Simulation summary

formula & space group & theory & conduction-band effective mass [mₑ] \\
\hline
Ag4BiSb3O4S4 & I4mm & r2SCAN+D3(BJ) & 0.27 \\